First-principles data

DD-PBE0 on HSE06 geometries gives Cd_Ga-Li_i in wurtzite gallium nitride (P6_3mc) (q = +1, S = 1/2, approximate Cs symmetry) a total spin population on the Cd atoms of 0.04 electrons, a total spin population on the Ga atoms of -0.03 electrons, a total spin population on the Li atoms of 0.00 electrons and a total spin population on the N atoms of 1.00 electrons.